Simulation summary

crystal & space group & system & measured & method & remark & formation energy [eV] \\
\hline
Pd₂Si & #139 & neutral silicon-on-palladium antisite (SiPd), biaxially strained by +1.5% in the (001) plane, supercell of 24 atoms, silicon-rich & - & PET-OMat-S (machine-learned potential) & - & 0.9 \\
AlPdY & #157 & neutral aluminum vacancy (VAl), 27-atom supercell, referenced to the pure elements & - & r2SCAN meta-GGA & - & 1.9 \\
sulvanite-type Cu3TaSe4 & P-43m & neutral Ta vacancy, 32-atom cell, from the pure elements & - & r2SCAN meta-GGA & - & 5.4 \\
RuTe2 & Pa-3 & neutral Li interstitial, 24-atom cell, Te-rich & - & MACE-MPA-0 (machine-learned potential) & - & 1.3 \\
YSc2In2N5 & R-3m & neutral Cu interstitial, 30-atom cell, from the pure elements & - & DFT-LDA & doubtful: it includes the strain energy of another functional's geometry & 4.2 \\
Na2ZnBr4 & Pnma & neutral Na vacancy (site 2 of 2), 28-atom cell, from the pure elements & - & PET-OMat-S+D3(BJ) (machine-learned potential) & - & 4.0 \\
hexagonal close-packed Al & - & neutral monovacancy (VAl), 36-atom supercell, referenced to the pure elements & Al (Fm-3m): vacancy formation energy = 0.69 eV (bulk) & DFT (PBE) & doubtful: it includes the strain energy of another functional's geometry & 0.7 \\
AlCu₂GaSe₄ & #82 & neutral copper vacancy (VCu) (site 1 of 2), 40-atom supercell, referenced to the pure elements & - & PET-MAD-S 1.6 (machine-learned potential) & - & 0.1 \\
N₃Ti₂Zr & #164 & neutral interstitial hydrogen atom (Hᵢ), 24-atom supercell, referenced to the pure elements & - & rSCAN & doubtful: it includes the strain energy of another functional's geometry & 1.7 \\
rock-salt RbBr & Fm-3m & neutral Br interstitial, 32-atom cell, Br-rich & - & DFT (PBEsol) & - & 1.4 \\
rocksalt CdO & - & neutral interstitial cadmium (Cdᵢ), oxygen-rich, 32 atoms/cell & - & PBEsol+D3 & - & 6.7 \\
InGaZnO4 & R3m & neutral Ga-on-Zn antisite, 28-atom cell, from the pure elements & - & PET-OMat-S (machine-learned potential) & - & -0.2 \\
HfTeS2 & P21/m & neutral Hf vacancy, 32-atom cell, from the pure elements & - & DFT (PBE) & doubtful: it includes the strain energy of another functional's geometry & 6.1 \\
Li₇Pb₂ & #65 & neutral lithium-on-lead antisite (LiPb) (next to 13 Li and 1 Pb), lead-rich, 36 atoms/cell & - & WC & doubtful: it includes the strain energy of another functional's geometry & 1.7 \\
Y2Sc2InN5 & C2/m & neutral Y-on-Sc antisite, 30-atom cell, from the pure elements & - & r2SCAN meta-GGA & - & 0.5 \\
MgSi₂ & #166 & neutral interstitial magnesium (Mgᵢ), magnesium-rich, 48 atoms/cell & - & MACE-MPA-0 (machine-learned potential) & - & 1.2 \\